Calculated properties

a (100)-oriented Mg$_2$YIn$_3$ surface in Cmmm, orthorhombic (9.0 Å slab) was studied in r²SCAN, where its mean distance to the nearest neighbour equals 3.143 Å, its distance between the film's outermost nuclei equals 7.144 Å and its shortest distance between two atoms equals 3.083 Å.

a (110)-oriented Mg$_2$PtSn surface in P4/mmm, tetragonal (4.4 Å slab) was studied in r²SCAN, where its mean distance to the nearest neighbour equals 2.730 Å, its distance between the film's outermost nuclei equals 2.396 Å and its shortest distance between two atoms equals 2.618 Å.

Within HSE, a (001)-oriented RhAsS surface in P2$_1$3, cubic (8.6 Å slab) is found to have a mean distance to the nearest neighbour of 2.291 Å, a distance between the film's outermost nuclei of 7.042 Å and a shortest distance between two atoms of 2.229 Å.

Within r²SCAN, the (100) surface of TaTi2Si3 in P2/m (5.6 Å film) is found to have a mean distance to the nearest neighbour of 2.547 Å, a distance between the film's outermost nuclei of 4.338 Å and a shortest distance between two atoms of 2.499 Å.

Within HSE, a (110)-oriented MgC$_2$ surface in P4$_2$/mnm, tetragonal (5.5 Å slab) is found to have a mean distance to the nearest neighbour of 1.549 Å, a distance between the film's outermost nuclei of 4.081 Å and a shortest distance between two atoms of 1.245 Å.

a (11-20)-oriented KTlAu$_2$Te$_2$ surface in P-3m1, trigonal (9.3 Å slab) was studied in r²SCAN, where its mean distance to the nearest neighbour equals 2.834 Å, its distance between the film's outermost nuclei equals 7.620 Å and its shortest distance between two atoms equals 2.585 Å.

Within r²SCAN, a (10-11)-oriented La$_2$Pd$_6$Sn surface in P-3m1, trigonal (15.4 Å slab) is found to have a mean distance to the nearest neighbour of 2.718 Å, a distance between the film's outermost nuclei of 14.57 Å and a shortest distance between two atoms of 2.608 Å.

a (11-20)-oriented TiCoSi$_4$ surface in R-3m, rhombohedral (7.2 Å slab) was studied in r²SCAN, where its mean distance to the nearest neighbour equals 2.299 Å, its distance between the film's outermost nuclei equals 5.499 Å and its shortest distance between two atoms equals 2.225 Å.

Within r²SCAN, the (10-10) surface of La3Pd6Zn2Al in P-3m1 (9.8 Å film) is found to have a mean distance to the nearest neighbour of 2.649 Å, a distance between the film's outermost nuclei of 8.315 Å and a shortest distance between two atoms of 2.491 Å.

The (110) surface of HfPdCu in I4mm (11.9 Å film) was studied in r²SCAN, where its mean distance to the nearest neighbour equals 2.692 Å, its distance between the film's outermost nuclei equals 9.568 Å and its shortest distance between two atoms equals 2.634 Å.

Within r²SCAN, a (11-20)-oriented MgCu$_2$In surface in P6$_3$/mmc, hexagonal (10.9 Å slab) is found to have a mean distance to the nearest neighbour of 2.576 Å, a distance between the film's outermost nuclei of 9.251 Å and a shortest distance between two atoms of 2.458 Å.

a (100)-oriented LaRhGeO surface in P4/nmm, tetragonal (4.1 Å slab) was studied in r²SCAN, where its mean distance to the nearest neighbour equals 2.288 Å, its distance between the film's outermost nuclei equals 3.357 Å and its shortest distance between two atoms equals 2.284 Å.

Within r²SCAN, a (10-10)-oriented LaAu$_2$AgAl$_2$ surface in P-3m1, trigonal (11.5 Å slab) is found to have a mean distance to the nearest neighbour of 2.678 Å, a distance between the film's outermost nuclei of 10.07 Å and a shortest distance between two atoms of 2.475 Å.

Within r²SCAN, the (10-10) surface of HfIrIn in P-62m (15.5 Å film) is found to have a mean distance to the nearest neighbour of 2.696 Å, a distance between the film's outermost nuclei of 14.46 Å and a shortest distance between two atoms of 2.562 Å.

Within r²SCAN, a (11-20)-oriented Ba$_2$MgAu surface in R3m, rhombohedral (14.2 Å slab) is found to have a mean distance to the nearest neighbour of 3.049 Å, a distance between the film's outermost nuclei of 12.48 Å and a shortest distance between two atoms of 2.642 Å.

The (100) surface of Pd3InSn in C2/m (9.7 Å film) was studied in r²SCAN, where its mean distance to the nearest neighbour equals 2.654 Å, its distance between the film's outermost nuclei equals 8.004 Å and its shortest distance between two atoms equals 2.608 Å.